We ran PET-MAD-S 1.6 (machine-learned potential) on rhombohedral Nb6C3N (R3) and found that its wavenumber of the lowest-lying optical phonon at the Brillouin zone centre (negative if imaginary) is 160.7 cm^-1.

When tetragonal Mg2SiTe4 (I-42m) is calculated with DFT (PBEsol) (remark: without LO-TO splitting), the highest Γ-point phonon frequency is 369 cm^-1.

We ran DFT-LDA on monoclinic VMo2PtTe8 (vanadium molybdenum platinum telluride) (P2/m) and found that its electronic density of states near the Fermi level (within about 0.4 eV) is 0.687 states/eV per atom, its spin polarisation of the electronic states near the Fermi level is 17.17 % and its largest atomic spin magnetic moment is 1.340 Bohr magnetons.

When rhombohedral Nb3CrC3 (niobium chromium carbide) (R3m) (under biaxial strain of +0.75% in the (0001) plane) is calculated with r2SCAN meta-GGA, the a is 3.121 angstrom, the unit cell dimension c is 29.07 angstrom, the mass density is 7.451 g/cm3, the mean NN distance is 2.145 angstrom, the minimum first-shell distance around Nb is 2.176 angstrom and the longest Nb–neighbour distance in the first coordination sphere is 2.267 angstrom.

When orthorhombic Ba-Sr-Sc compound BaSr4Sc (Amm2) is calculated with optB88-vdW, the formation energy per atom is 0.21 eV per atom.

We ran DFT (PBEsol) on SrLi2O2 (I41/amd) and found that its formation energy per atom is -2.08 eV per atom.

When tetragonal Cr-Fe-Ru compound CrFe2Ru (I4/mmm) is calculated with BEEF-vdW (remark: doubtful: it includes the strain energy of another functional's geometry), the formation energy per atom is 0.15 eV per atom.

When orthorhombic La2Cu2AlInGa4 (Pmm2) is calculated with HISS+SOC, the computed bandgap is 0.00 eV.

We ran PET-OMat-S (machine-learned potential) on tetragonal V-Mn-Pt-Al compound VMnPt4Al2 (P4mm) and found that its volume per atom is 14.7 Å³/atom.

When tetragonal Ti-Fe-Co-Ir compound Ti8Fe6CoIr (I4/mmm) is calculated with PET-OMat-S (machine-learned potential) (remark: without LO-TO splitting), the highest Γ-point phonon frequency is 348 cm^-1.

When trigonal Li3YAs2 (lithium yttrium arsenide) (P-3m1) is calculated with r2SCAN meta-GGA, the mh* (harmonic average over directions) is 0.287 m0.

We ran r2SCAN meta-GGA on tetragonal ScAgSi2 (scandium silver silicide) (P4/nmm) and found that its formation energy per atom is -0.23 eV per atom.